Within one-shot HSE06 on r²SCAN+rVV10 orbitals and geometries, an isolated slab with 6 metal-atom layers built from bulk P21/c ZrO2 in the (-111) orientation (In-doped in the top cation layer, 2 In on Zr sites and 1 oxygen vacancy per 44 Å², unpassivated) (remark: not checked against measurements) is found to have a solution energy per In from bixbyite-type (C-type) In2O3, precipitating monoclinic ZrO2 of 0.183 eV per In.